formula, case, theory, remark, "⟨ICOHP⟩ of intact Si–Si back bonds, before modification, surface Si sites taking up 1 added Br [eV]", "back-bond strength as mean ICOHP after modification, intact Si–Si bonds of surface Si bonded to 1 added Br [eV]"
Br-exchanged Si(110):H (one H per top Si atom) with 7.2 H per nm² converted to Br, cell area 1.25 nm², r2SCAN+rVV10, "a rebuilt layer, which a real surface needn't reach; from a provisional projection", -5.57, -5.42